Calculated properties

Q: What does HSE06 hybrid DFT give for Ti on the B site (Ti_{B}) in c-AsB (net spin 0 μB at charge +1 and 1 μB at charge 0, in a metastable form at charge +1) (remark: such values missed their lab check)?
A: The ΔE_rel at q = +1, initial geometry q = 0 is 0.04 eV, the Huang–Rhys factor in charge state +1, starting from the geometry of charge state 0 is 1.2, the ħΩ (charge +1, +1/0 configuration coordinate) is 30 meV, the ΔE_rel at q = 0, initial geometry q = +1 is 0.04 eV, the Huang–Rhys factor in charge state 0, starting from the geometry of charge state +1 is 1.2 and the ħΩ (charge 0, +1/0 configuration coordinate) is 30 meV.

Task: estimate the DD-r2SCAN result for Zn on Hf's site in HfSiO4 (I41/amd) (net spin 1 μB at charge +1 and 0 μB at charge 0) (remark: the same atoms are lower as another defect; from an extrapolated curve; such values missed their lab check).
Answer: ΔE_rel at q = +1, initial geometry q = 0 1.41 eV and Huang–Rhys factor in charge state +1, starting from the geometry of charge state 0 42

Task: estimate the HISS result for Ti on the Zn site (Ti_{Zn}) in zincblende SZn (F-43m) (net spin 1 μB at charge +1 and 2 μB at charge 0) (remark: such values missed their lab check).
Answer: ΔE_rel at q = +1, initial geometry q = 0 0.45 eV, Huang–Rhys factor in charge state +1, starting from the geometry of charge state 0 13, ħΩ (charge +1, +1/0 configuration coordinate) 32 meV, ΔE_rel at q = 0, initial geometry q = +1 0.44 eV, Huang–Rhys factor in charge state 0, starting from the geometry of charge state +1 13 and ħΩ (charge 0, +1/0 configuration coordinate) 32 meV

Q: What does r2SCAN meta-GGA give for vanadium on the La site in A-type La2O3 (net spin 3 μB at charge -1 and 4 μB at charge -2, in a metastable form at charge -1) (remark: it has rearranged away from the named sites; such values missed their lab check)?
A: The ΔE_rel at q = -1, initial geometry q = -2 is 1.09 eV, the Huang–Rhys factor in charge state -1, starting from the geometry of charge state -2 is 34, the ħΩ (charge -1, -1/-2 configuration coordinate) is 27 meV and the ħΩ (charge -2, -1/-2 configuration coordinate) is 27 meV.

Task: estimate the HISS result for C on O's site in wurtzite ZnO (P63mc) (net spin 1 μB at charge +3 and 0 μB at charge +2, in a metastable form at charge +3) (remark: one charge is never the lowest (negative U); such values missed their lab check).
Answer: ΔE_rel at q = +3, initial geometry q = +2 1.13 eV, Huang–Rhys factor in charge state +3, starting from the geometry of charge state +2 68, ħΩ (charge +3, +3/+2 configuration coordinate) 14 meV, ΔE_rel at q = +2, initial geometry q = +3 1.17 eV, Huang–Rhys factor in charge state +2, starting from the geometry of charge state +3 60 and ħΩ (charge +2, +3/+2 configuration coordinate) 17 meV

Task: estimate the HSE06 hybrid DFT result for B on the Be site (B_{Be}) in wurtzite BeO (net spin 0 μB at charge -3 and 1 μB at charge -4, in a metastable form at charge -3) (remark: the same atoms are lower as another defect; an unsure charge correction; such values missed their lab check).
Answer: ΔE_rel at q = -3, initial geometry q = -4 1.59 eV, Huang–Rhys factor in charge state -3, starting from the geometry of charge state -4 22, ħΩ (charge -3, -3/-4 configuration coordinate) 62 meV, ΔE_rel at q = -4, initial geometry q = -3 1.83 eV, Huang–Rhys factor in charge state -4, starting from the geometry of charge state -3 25 and ħΩ (charge -4, -3/-4 configuration coordinate) 66 meV

Q: What does r2SCAN meta-GGA give for N on the O site (N_{O}) in rutile O2Sn (net spin 0 μB at charge +5 and 1 μB at charge +4) (remark: it has rearranged away from the named sites; the same atoms are lower as another defect; an unsure charge correction; one charge would lose its carrier to a band; from an extrapolated curve; such values missed their lab check)?
A: The ΔE_rel at q = +5, initial geometry q = +4 is 1.22 eV and the Huang–Rhys factor in charge state +5, starting from the geometry of charge state +4 is 45.

Task: estimate the DD-r2SCAN result for Ru on the Si site (Ru_{Si}) in 4H-CSi (on the hexagonal site of Si, net spin 0 μB at charge 0 and 1 μB at charge -1) (remark: such values missed their lab check).
Answer: ΔE_rel at q = 0, initial geometry q = -1 0.30 eV, Huang–Rhys factor in charge state 0, starting from the geometry of charge state -1 3.6, ħΩ (charge 0, 0/-1 configuration coordinate) 74 meV, ΔE_rel at q = -1, initial geometry q = 0 0.29 eV, Huang–Rhys factor in charge state -1, starting from the geometry of charge state 0 3.6 and ħΩ (charge -1, 0/-1 configuration coordinate) 73 meV

Q: What does r2SCAN meta-GGA give for the Al-vacancy pair (Al_{Ga}–V_{N}) in GaN (net spin 1 μB at charge +2 and 0 μB at charge +1) (remark: one charge is never the lowest (negative U); the pair isn't bound at some charges; one charge would lose its carrier to a band; from an extrapolated curve; such values missed their lab check)?
A: The ΔE_rel at q = +2, initial geometry q = +1 is 0.71 eV and the Huang–Rhys factor in charge state +2, starting from the geometry of charge state +1 is 27.

Task: estimate the DD-r2SCAN result for interstitial O in cubic Y2O3 (Ia-3) (net spin 1 μB at charge +1 and 0 μB at charge 0) (remark: from an extrapolated curve; such values missed their lab check).
Answer: ΔE_rel at q = +1, initial geometry q = 0 1.53 eV and Huang–Rhys factor in charge state +1, starting from the geometry of charge state 0 51

Q: What does r2SCAN meta-GGA give for the C-Pt pair (C_{Si}–Pt_{Si}) in Si (net spin 0 μB at charge 0 and 1 μB at charge -1) (remark: such values missed their lab check)?
A: The ΔE_rel at q = 0, initial geometry q = -1 is 0.09 eV, the Huang–Rhys factor in charge state 0, starting from the geometry of charge state -1 is 4.0, the ħΩ (charge 0, 0/-1 configuration coordinate) is 22 meV, the ΔE_rel at q = -1, initial geometry q = 0 is 0.06 eV, the Huang–Rhys factor in charge state -1, starting from the geometry of charge state 0 is 3.1 and the ħΩ (charge -1, 0/-1 configuration coordinate) is 21 meV.

Task: estimate the HSE06 hybrid DFT result for C on the O site (C_{O}) in polar orthorhombic HfO2 (Pca2_1) (on the O site with 4 Hf neighbours at a mean 2.18 Å, net spin 0 μB at charge +6 and 1 μB at charge +5, in a metastable form at charge +6) (remark: it has rearranged away from the named sites; one charge is never the lowest (negative U); an unsure charge correction; a lower structure may be missing; such values missed their lab check).
Answer: ΔE_rel at q = +6, initial geometry q = +5 2.18 eV, Huang–Rhys factor in charge state +6, starting from the geometry of charge state +5 51, ħΩ (charge +6, +6/+5 configuration coordinate) 40 meV, ΔE_rel at q = +5, initial geometry q = +6 2.04 eV, Huang–Rhys factor in charge state +5, starting from the geometry of charge state +6 40 and ħΩ (charge +5, +6/+5 configuration coordinate) 47 meV

Q: What does HISS give for C on the O site (C_{O}) in MgO (net spin 0 μB at charge +6 and 1 μB at charge +5) (remark: it has rearranged away from the named sites; one charge is never the lowest (negative U); an unsure charge correction; such values missed their lab check)?
A: The ΔE_rel at q = +6, initial geometry q = +5 is 2.55 eV, the Huang–Rhys factor in charge state +6, starting from the geometry of charge state +5 is 36, the ħΩ (charge +6, +6/+5 configuration coordinate) is 68 meV, the ΔE_rel at q = +5, initial geometry q = +6 is 2.35 eV, the Huang–Rhys factor in charge state +5, starting from the geometry of charge state +6 is 30 and the ħΩ (charge +5, +6/+5 configuration coordinate) is 75 meV.

Task: estimate the r2SCAN meta-GGA result for interstitial Pt in zinc-blende GaAs (F-43m) (net spin 1 μB at charge +1 and 0 μB at charge 0) (remark: from an extrapolated curve; such values missed their lab check).
Answer: ΔE_rel at q = +1, initial geometry q = 0 0.12 eV and Huang–Rhys factor in charge state +1, starting from the geometry of charge state 0 14

Task: estimate the DD-r2SCAN result for As on the Se site (As_{Se}) in SeZn (net spin 0 μB at charge +1 and 1 μB at charge 0) (remark: such values missed their lab check).
Answer: ΔE_rel at q = 0, initial geometry q = +1 2.44 eV

Q: What does DD-r2SCAN give for Ni in an interstitial position (Ni_{i}) in corundum (Al2O3) (net spin 1 μB at charge -1 and 0 μB at charge -2) (remark: one charge is never the lowest (negative U); such values missed their lab check)?
A: The ΔE_rel at q = -1, initial geometry q = -2 is 1.79 eV and the ΔE_rel at q = -2, initial geometry q = -1 is 2.41 eV.

Q: What does r2SCAN meta-GGA give for Tc on the Zr site (Tc_{Zr}) in monoclinic O2Zr (P2_1/c) (net spin 2 μB at charge -1 and 1 μB at charge -2) (remark: the spin is unsure; such values missed their lab check)?
A: The ΔE_rel at q = -1, initial geometry q = -2 is 0.70 eV, the Huang–Rhys factor in charge state -1, starting from the geometry of charge state -2 is 14, the ħΩ (charge -1, -1/-2 configuration coordinate) is 40 meV, the ΔE_rel at q = -2, initial geometry q = -1 is 0.58 eV, the Huang–Rhys factor in charge state -2, starting from the geometry of charge state -1 is 12 and the ħΩ (charge -2, -1/-2 configuration coordinate) is 35 meV.

Task: estimate the HISS result for the B-Si pair (B_{Si}–Si_{N}) in β-N4Si3 (on the N site with 3 Si neighbours at a mean 1.73 Å, net spin 1 μB at charge +1 and 0 μB at charge 0) (remark: the same atoms are lower as another defect; such values missed their lab check).
Answer: ΔE_rel at q = +1, initial geometry q = 0 1.06 eV, Huang–Rhys factor in charge state +1, starting from the geometry of charge state 0 13, ħΩ (charge +1, +1/0 configuration coordinate) 72 meV, ΔE_rel at q = 0, initial geometry q = +1 1.21 eV, Huang–Rhys factor in charge state 0, starting from the geometry of charge state +1 13 and ħΩ (charge 0, +1/0 configuration coordinate) 89 meV

Q: What does HSE06 hybrid DFT give for Pd on the Al site (Pd_{Al}) in luzonite AlAs4Ga3 (P-43m) (an ordered alloy) (remark: unreliable, as a larger cell changes the relaxation energy greatly)?
A: The Franck–Condon relaxation energy on electron trapping by the 0 charge state is 0.17 eV and the mean energy of the phonons coupled to electron capture by a center of charge 0 is 20 meV.

Task: estimate the HSE06 hybrid DFT result for a Zr substitutional (Zr_{C}) in cubic C (Fd-3m) (net spin 0 μB at charge 0 and 1 μB at charge -1) (remark: such values missed their lab check).
Answer: ΔE_rel at q = 0, initial geometry q = -1 0.15 eV, Huang–Rhys factor in charge state 0, starting from the geometry of charge state -1 5.5, ħΩ (charge 0, 0/-1 configuration coordinate) 28 meV, ΔE_rel at q = -1, initial geometry q = 0 0.62 eV, Huang–Rhys factor in charge state -1, starting from the geometry of charge state 0 28 and ħΩ (charge -1, 0/-1 configuration coordinate) 23 meV

Task: estimate the DD-r2SCAN result for the Sn-vacancy pair (Sn_{Ga}–V_{In}) in monoclinic GaInO4Zn (P2/m) (with its cations ordered, on the In site with 6 O neighbours at a mean 2.19 Å, net spin 1 μB at charge -1 and 0 μB at charge -2) (remark: the same atoms are lower as another defect; such values missed their lab check).
Answer: ΔE_rel at q = -1, initial geometry q = -2 1.17 eV, Huang–Rhys factor in charge state -1, starting from the geometry of charge state -2 36, ħΩ (charge -1, -1/-2 configuration coordinate) 28 meV, ΔE_rel at q = -2, initial geometry q = -1 1.29 eV, Huang–Rhys factor in charge state -2, starting from the geometry of charge state -1 35 and ħΩ (charge -2, -1/-2 configuration coordinate) 33 meV

Q: What does r2SCAN meta-GGA give for Ti on the Al site (Ti_{Al}) in AlN (net spin 1 μB at charge 0 and 2 μB at charge -1) (remark: such values missed their lab check)?
A: The ΔE_rel at q = 0, initial geometry q = -1 is 0.75 eV, the Huang–Rhys factor in charge state 0, starting from the geometry of charge state -1 is 11, the ħΩ (charge 0, 0/-1 configuration coordinate) is 59 meV, the ΔE_rel at q = -1, initial geometry q = 0 is 0.69 eV, the Huang–Rhys factor in charge state -1, starting from the geometry of charge state 0 is 11 and the ħΩ (charge -1, 0/-1 configuration coordinate) is 54 meV.

Task: estimate the r2SCAN meta-GGA result for Ti on Mo's site in 2H-MoS2 (P63/mmc) (net spin 1 μB at charge -1 and 0 μB at charge -2) (remark: an unsure charge correction; such values missed their lab check).
Answer: ΔE_rel at q = -1, initial geometry q = -2 0.01 eV, Huang–Rhys factor in charge state -1, starting from the geometry of charge state -2 0.44, ħΩ (charge -1, -1/-2 configuration coordinate) 28 meV, ΔE_rel at q = -2, initial geometry q = -1 0.01 eV, Huang–Rhys factor in charge state -2, starting from the geometry of charge state -1 0.44 and ħΩ (charge -2, -1/-2 configuration coordinate) 28 meV

Q: What does DD-RSH-CAM give for a Cl substitutional (Cl_{Ge}) in Ge (remark: an unsure finite-size correction; a charge may not be stable; not converged with the cell's size; unreliable, as a larger cell changes the relaxation energy greatly; this method missed its lab check on levels)?
A: The Franck–Condon relaxation energy on electron trapping by the 0 charge state is 0.91 eV and the mean energy of the phonons coupled to electron capture by a center of charge 0 is 7 meV.